PtPdCr6N2 in Fm-3m was studied in LDA, where its theoretical band gap equals 0.00 eV.

Within HSE06, GdIrSi3 in I4mm is found to have a theoretical band gap of 0.00 eV.

Bi2Sr2O7 in Imma was studied in MS1, where its theoretical band gap equals 0.87 eV.

CuAgN2 in C2/m was studied in AM05, where its theoretical band gap equals 0.00 eV.